K3TaSb2O9 (P-3m1, trigonal) by LDA → computed lowest direct bandgap 1.754 eV
YScAlN3 (C2/m, monoclinic), uniaxial [001] strain of -1.2% by MACE-MPA-0 (machine-learned potential) → mean atomic volume 11.6 A^3/atom